First-principles data

Calculations on the aqueous cleavage of the Ge-O bond of Ge(GeH3)3-OGeH3 (a cluster model of germanium's native oxide) by HF with H3O⁺ (associative mechanism, 3 additional explicit waters, preformed etchant complex at 1 mol/L) with ωB97M-V/C-PCM//B3LYP-D4 (remark: this method missed its lab check) yield a Δ‡G at 25 °C (greatest increase from the reactants or any preceding local minimum) of 27.5 kJ/mol and a common logarithm of the transition-state theory (TST) rate per bond per second with 1 molar pre-associated etchant at 25 °C of 8.0. Calculations on an O atom (bonded to 1 In and 3 Zn at 1.93 to 2.12 Å) in amorphous oxide of In and Zn in the atomic ratio 1:1 (quenched structure 6, no defects) with DFT-r2SCAN (remark: such values missed their lab check; a learned potential made the glass) yield a ¹⁷O quadrupolar coupling constant C_Q of -2.66 MHz and an asymmetry ηQ of the quadrupole coupling tensor of 0.49. With rev-vdW-DF2, we obtain for the reaction MoO2(acac)2* → MoO(acac)2* + O* on Mo(110) precovered with 1.1 acac per nm² (1.75 nm² cell, acac: acetylacetonate) (remark: this method missed its lab check on clean surfaces' barriers; the saddle has no imaginary mode on a rigid slab; the search may have missed a lower arrangement of the layer; the clean surface's value is doubtful) a transition-state energy relative to that on the clean surface, both referenced to the gas phase of -0.01 eV. With transition-state theory on RPBE//r²SCAN+rVV10, we obtain for the etch step (*O)2SiF2 + CF3(g) → (*O)SiF2(CF3) + *O• (CF3• breaking the Si-O back bond, from the Si side; once the site has reacted with 1 HF) on non-crystalline SiO₂ with 4.1 F atoms per square nanometre (initial first coordination shell of one Si: F at 1.56, 1.57 Å and O at 1.60, 1.60 Å, in-plane cell area 1.45 nm²) (remark: r2SCAN+rVV10 missed its lab check on barriers; one patch of a glass that a learned potential made; one site of one small amorphous model; semilocal DFT tends to lower or remove radicals' barriers; the surface is metastable, as it has a lower form) a log10(rate/s⁻¹) per free site, from the gas at 1 Torr and 25 °C of -43.9, a log10(rate/s⁻¹) per free site, from the gas at 1 Torr and 250 °C of -24.3 and a log10(rate/s⁻¹) per free site, from the gas at 1 Torr and 600 °C of -13.6. Calculations on Ti incorporated on the Hf sublattice complexed with a N interstitial defect in monoclinic HfO₂ (charge +2, spin 1/2, about C1 symmetry, nucleus: Ti with 7 O at 1.88 to 2.22 Å and 1 N at 2.59 Å, part of the defect, 2.59 Å from the atom with the most spin) with DFT-HSE06 (remark: transition-metal guests' couplings missed their lab check) yield an A_iso(⁴⁷Ti) of -2.54 MHz and an A_dip(⁴⁷Ti) (A∥ = A_iso + 2A_dip) of -0.37 MHz. Calculations on H₂O* + I* -> HI* + OH* on Pt (111) with optB88-vdW//rev-vdW-DF2 (remark: not checked against measurements) yield a reaction energy with each species adsorbed separately of 2.12 eV. Calculations on S incorporated on the C sublattice complexed with a C-site vacancy in 4H-SiC (space group P6₃mc, #186) (both defect sites at hexagonal (h) C positions, net magnetization 1 μB in charge state +1 and 0 μB in charge state 0) with DD-r²SCAN + one-dimensional multiphonon theory with HSE06 coupling (remark: other routes probably dominate; such values missed their lab check badly, and real capture can be far faster) yield a direct MPE electron capture cross section at 300 K (initial charge +1) of 1.8e-18 cm² and a hole capture cross section by direct multiphonon emission at 300 K for the defect in charge state 0 of 3.3e-21 cm². Calculations on the transition state for diffusion of Cl into the Si-terminated C49-TiSi2(021) surface (axes a < c < b, 1.2 Cl atoms/nm², between its most stable site up to 2.37 Å deep and that 2.37 to 4.73 Å deep) with rev-vdW-DF2 (remark: the real surface would probably be partly covered by its own adatoms; the saddle leads to a state with a displaced host atom) yield a wavenumber ν̃ of the lower of two localised Cl modes across the path in a static lattice of 331 cm⁻¹ and a wavenumber ν̃ of the higher of two localised Cl modes across the path in a static lattice of 413 cm⁻¹. With LAK on r²SCAN geometries, we obtain for GaP (space group F-43m) doped with Be to 1.5×10²¹ cm⁻³ (6.25% substitution of Ga) (non-SOC calculation, ordered array of neutral impurities, host at its undoped r2SCAN lattice constants) (remark: not checked against measurements) a L-valley energy relative to the conduction band minimum in the undoped host of 0.234 eV, a change from undoped to doped in the band-edge-referenced energy of the L conduction valley of -0.009 eV, an energy of the Γ valley above the CBM (undoped) of 0.657 eV and a doping-induced shift of the Γ valley relative to the conduction band edge of -0.004 eV. With HSE06 on r²SCAN geometries, we obtain for an O atom (bonded to 2 In and 2 Zn; 3.47 Å from the defect) at an O vacancy holding two H (charge 0; as two H on metals; the missing O was bonded to 3 In; nearest metals In at 1.9 Å, In at 2.1 Å, In at 2.3 Å, In at 3.1 Å and Ga at 3.4 Å) in a-In–Ga–Zn–O with cation ratio In:Ga:Zn = 2:1:1 (remark: such values missed their lab check; a learned potential made the glass) a ¹⁷O quadrupolar coupling constant C_Q of -1.16 MHz. With LAK on r²SCAN geometries, we obtain for an H atom (of a hydroxyl; nearest O at 0.963 and 2.13 Å; its O has Ga at 2.03 Å (which has 5 O), In at 2.22 Å (6 O), In at 2.23 Å (5 O)) at interstitial H (charge +1; as a hydroxyl; nearest metals Zn at 2.4 Å, Ga at 2.5 Å, Ga at 2.5 Å, In at 2.7 Å and In at 2.8 Å) in a-In–Ga–Zn–O with cation ratio In:Ga:Zn = 1:4:1 (remark: such values missed their lab check, which had only other elements; a learned potential made the glass) a ²H quadrupole coupling C_Q (eQV_zz/h) of 0.304 MHz and an asymmetry ηQ of the quadrupole coupling tensor of 0.03. With ωB97M-V//r²SCAN+rVV10, we obtain for AsH₃ adsorption on chlorinated rutile-phase TiO₂(110) (2.6 Cl_t and 2.6 Cl_br per nm²) (molecular adsorption, coverage 0.87 nm⁻²) (remark: not checked against measurements; depends on the slab's thickness) an adsorption energy (negative if bound) of -0.88 eV. Calculations on randomly placed V atoms on Al sites in RuAl (space group Pm-3m) (2.8 per 100 lattice sites, or 6% of the Al sites, atoms at rest, averaged over directions) with r²SCAN + Kubo-Greenwood on PBEsol geometries yield a ρ_res of 11.7 μΩ cm and a residual resistivity per unit defect concentration of 4.1 μΩ cm per % of sites. Calculations on Co on Zr's site in monoclinic ZrO2 (space group P21/c) (charge +1, spin 2, about C1 symmetry, nucleus: Zr with 7 O at 2.04 to 2.28 Å, 3.15 Å from the atom with the most spin) with r²SCAN on HSE06 geometries (remark: not checked against measurements; a lower, rearranged state exists; the ground state is unsure) yield a ⁹¹Zr quadrupole coupling constant CQ of -27.0 MHz. With DFT-r2SCAN, we obtain for diffusion of the pair of substitutional Ni and a vacancy on Al sites in bulk Al3Sc (remark: this method missed its lab check) a migration energy of 1.24 eV. Calculations on a recoiling Ga atom in InGaAs2 (CuAu-ordered zinc blende structure, bonded to 4 As, 144-atom cell at 0 K, kicked along [0.33 -1 -0.5], 25° from pointing at a bonded neighbour, on a line that passes 1.0 Å from the As atom 2.3 Å ahead, one trajectory after a recoil of 11.9 eV) with r²SCAN molecular dynamics yield a minimum Ga–In pair separation r_min attained in the simulation box of 2.53 angstrom and a minimum In–In pair separation r_min attained in the simulation box of 3.48 angstrom. With DFT-HSE06, we obtain for Au incorporated on the Zn sublattice in B4 ZnO (minimum-energy configuration at every charge state) (remark: not checked against measurements) a relaxation volume at charge +1, Fermi level at the top of the valence band of 12.2 Å³, a relaxation volume for q = +1, EF at the CBM of 14.8 Å³, a dE_f/dε_∥ ((001) biaxial strain, tension positive, charge state +1, EF = E_VBM) of -236 meV/%, a rate of change of the formation energy with uniaxial-stress tensile strain along [100], q = +1, Fermi energy at the valence band edge, lowest value over orientations of -115 meV/% and a max ∂E_form/∂ε for [100] uniaxial stress, tension positive, maximum taken over orientations, charge state q = +1, εF = VBM of -42 meV/%. With DFT-r2SCAN, we obtain for rutile GeO₂ (P42/mnm) with Nb at 4.17% of the Ge positions and a dopant density of 1.5 × 10²¹ /cm³ (non-SOC calculation, ordered array of neutral impurities, host at its undoped r2SCAN lattice constants) (remark: not checked against measurements) a mean energy of the minority-spin Nb d level in the conduction band above the valence band edge of 4.44 eV, a bottom of the minority-spin niobium d level in the conduction band above the valence band edge of 4.14 eV, a top of the spin-minority Nb d states lying in the conduction band relative to the valence band maximum of 4.71 eV, an occupation of the minority-spin Nb d state in the CB of 0.0 % and a Nb site projection of the spin-minority Nb d-derived conduction-band state of 67 %. With PBEsol on HSE06 geometries, we obtain for N incorporated on the As sublattice complexed with O incorporated on the As sublattice in cubic GaAs (charge 0, spin 1/2, about Cs symmetry, nucleus: Ga with 4 As at 2.45 to 2.46 Å, 4.06 Å from the atom with the most spin, mean of 2 alike) (remark: this charge is never the stable one) a local spin population from Voronoi analysis of 0.022 electrons. With DFT-r2SCAN, we obtain for an additional F atom in a-Ti₄₂Si₈N₅₀ (in one cell, at the most stable site, with nearby atoms Si 1.69, Ti 2.29, N 2.55 Å away, without zero-point energy) (remark: not checked against measurements; a most stable site has a host atom moved to another place, and a lower one may have been missed; a learned potential made the glass) a solution energy E_sol at the lowest-energy site (per atom, referenced to F₂ gas) of -4.86 eV. Calculations on the etch step (*Si)2(*SiF)SiF + HF(g) → (*Si)2SiF2 + *SiHF (HF breaking the Si-Si dimer bond; biaxially strained by +2%) on Si(100)-(2×1), with one F on each dimer atom (1.23 nm² cell) with transition-state theory on rev-vdW-DF2//r²SCAN+rVV10 (remark: r2SCAN+rVV10 missed its lab check on barriers) yield a log10 of the forward rate constant (s⁻¹) at 25 °C, starting from the adsorbed reactant of -10.9, a log10 of the forward rate constant (s⁻¹) at 250 °C, starting from the adsorbed reactant of -0.9 and a log10 of the forward rate constant (s⁻¹) at 600 °C, starting from the adsorbed reactant of 4.4. With DFT-r2SCAN, we obtain for Ge incorporated on the Al sublattice complexed with Zr incorporated on the Al sublattice in alpha-Al₂O₃ (q = -2) (remark: such values missed their lab check) an initial-state EB(defective) − EB(pristine) for O 1s, averaged over 3 atoms 2.0 Å from the defect center of -1.36 eV, an initial-state EB(defective) − EB(pristine) for O 1s, averaged over 3 atoms 2.6 Å from the defect center of -1.05 eV, an initial-state EB(defective) − EB(pristine) for O 1s, averaged over 3 atoms 3.3 Å from the defect center of -0.98 eV, an initial-state chemical shift of the oxygen 1s binding energy for one atom 4.2 Å from the centre of the defect, referenced to the perfect lattice of -0.33 eV and an initial-state EB(defective) − EB(pristine) for O 1s, averaged over 3 atoms 6.1 Å from the defect center of -1.17 eV. Calculations on tetragonal AlTi (space group P4/mmm, #123) (L10 structure, [001] tensile test at P = −2 GPa (constant), other stresses relaxed, strain and stress counted from the hydrostatically loaded state) with DFT-PBEsol yield a true stress at 1% tensile strain of 1.14 GPa and a true stress at 2.5% tensile strain of 2.86 GPa. With DD-r²SCAN, we obtain for C incorporated on the Si sublattice complexed with Ti incorporated on the Si sublattice in beta-Si₃N₄ (N↑ − N↓ equivalent to 1 μB at q = +1 and 0 μB at q = 0, higher-lying local minimum at q = 0) a configuration coordinate displacement ΔQ for the +1/0 transition of 1.27 amu^½ Å and a maximum atomic displacement between charge states +1 and 0 of 0.14 angstrom. With DFT-r2SCAN, we obtain for hydrogen interstitial defect in a-Sn-Zn-O, Sn/Zn = 2/1 (+1 charge, hydroxyl H on an O linked to Zn at 2.00, 2.01, 2.08 Å, next O at 2.21 Å from H) (remark: a learned potential made the glass; this method's wavenumbers just missed their lab check) a harmonic O-H stretching frequency of 3567 cm⁻¹, an O–H bond length of 0.976 angstrom and a net atomic charge of H from Bader analysis of 0.61 e. With harmonic transition-state theory on RPBE//rev-vdW-DF2, we obtain for the dissociation of adsorbed RhCl(PF₃)₂ into adsorbed Rh(PF₃)₂ and Cl on C₂H₅-precovered Rh(111) (5.1 C₂H₅ per nm²) (surface cell area 1.57 nm²) (remark: the barrier may be too high, as the path starts above the reactants' lowest state; no saddle was found on the path; may be too fast, as any rise to the separated fragments isn't counted) a log10 of the reactive sticking probability at 300 °C, assuming no blocking by the layer of -18.2. With LAK on r²SCAN geometries, we obtain for an H atom (neighbours In at 1.77 Å (which has 5 O), In at 2.15 Å (6 O); nearest O at 2.54 and 2.58 Å) at interstitial H (charge -1; as H on metal; nearest metals In at 1.8 Å, In at 2.1 Å, Ga at 2.7 Å, In at 3.2 Å and Ga at 3.4 Å) in amorphous oxide of In and Ga in the atomic ratio 1:1 (remark: such values missed their lab check, which had only other elements; a learned potential made the glass; usually not the lowest form at this charge; includes a lasting rearrangement of the glass) a ²H quadrupole coupling C_Q (eQV_zz/h) of 0.059 MHz and an asymmetry ηQ of the quadrupole coupling tensor of 0.28. With LAK on r²SCAN geometries, we obtain for an In atom (bonded to 5 O; 2.44 Å from the defect) at an O vacancy (charge 0; the missing O was bonded to 4 In; nearest metals In at 1.9 Å, In at 1.9 Å, In at 2.3 Å, In at 2.4 Å and In at 3.8 Å) in amorphous In-Zn oxide (In:Zn = 5:1) (remark: such values missed their lab check, which had only other elements; a learned potential made the glass; it may ionize in a larger cell; the sign means little, as η is near 1) a ¹¹⁵In quadrupolar coupling constant C_Q of 322 MHz. Calculations on the reaction SiH3CH3(g) → SiH2CH3* + H* (dissociative adsorption) at the two atoms of one dimer (bare Ge and bare Ge) on bare Ge(001)-(2×1) surface, biaxial strain −1.5% (2.48 nm² surface cell) with r²SCAN+rVV10 (remark: not checked against measurements) yield an adsorption energy before reaction, E(adsorbed) − E(separated) of -0.52 eV and a reaction energy relative to the separated reactants of -1.59 eV. Calculations on the reaction GaI2* + F* + SiI4(g) → GaI3* + SiFI3(g) at the added Ga atom (originally bonded to 6 F) on GaF3(01-12) with one added GaF3 unit (2.01 nm² cell) with rev-vdW-DF2//r²SCAN+rVV10 (remark: not checked against measurements; a state may be metastable) yield an energy change on ligand uptake of -0.66 eV. Calculations on N on O's site in amorphous In-Zn oxide (In:Zn = 1:5) (at an O site originally bonded to Zn at 2.08 Å, Zn at 2.08 Å, In at 2.20 Å, In at 2.31 Å) with DFT-HSE06 (remark: a learned potential made the glass; not checked against measurements, and a related check on crystals missed; a single hole may be bound too weakly; one site in one model; includes a lasting rearrangement of the glass) yield a donor level (1+/0) below Ec of 0.37 eV and a donor level (1+/0) above Ev of 1.72 eV. With harmonic transition-state theory on RPBE//rev-vdW-DF2, we obtain for the loss of one hydrogen atom from CH₃* to give CH₂* + H* on Ir(211) precovered with CH₃ at 8.2 per nm² (surface cell area 1.09 nm²) (remark: the layer rearranges into a higher form than its reference, and a lower one may exist; the barrier may be too high, as the path starts above the reactants' lowest state) a log10 of the reverse rate coefficient in s⁻¹ per surface site at 300 °C, for unit coverages of the reacting species of 8.0.